Formula, Case, Functional, Remark, Areal density of contacts from the film's Zn to the electrode's C [per nm²], Shortest length of contacts from the film's Zn to the electrode's C [Å], Mean length of contacts from the film's Zn to the electrode's C [Å], Areal density of contacts from the film's Mg to the electrode's C [per nm²], Shortest length of contacts from the film's Mg to the electrode's C [Å], Mean length of contacts from the film's Mg to the electrode's C [Å]
hexagonal wurtzite Zn0.67Mg0.33O(0001) slab between the C-terminated (111) surfaces of two TaC electrodes shorted together, "8 cation planes thick, ordered alloy with zigzag chains of the rarer cation, rock-salt TaC strained to fit the film, abrupt single-domain model, at the interface that the polarization points toward", r²SCAN+rVV10, not checked against measurements, 7.3, 2.04, 2.04, 3.7, 2.18, 2.18